r2SCAN run on Mo5Si2N8 (P-6m2) finished: formation energy = -0.77 eV per atom
r²SCAN+rVV10 run on ErLuCl₆ (R3̄, no. 148) finished: formation energy = -2.64 eV per atom
r2SCAN run on NaMgVO4 (Pnma) finished: formation energy = -2.66 eV per atom
r2SCAN run on NpRh₂Si₂ (I4/mmm, no. 139) finished: formation energy = -1.04 eV per atom
r2SCAN run on Rb₂HfTeO₆ (Fm3̄m, no. 225) finished: formation energy = -2.19 eV per atom
PBE run on LaYCoRu3 (P-3m1), no spin finished: formation energy = -0.16 eV per atom
r2SCAN run on Ra₂WO₅ (Pnma, no. 62) finished: formation energy = -2.86 eV per atom
r2SCAN run on AcGaSi (P6̄m2, no. 187) finished: formation energy = -0.70 eV per atom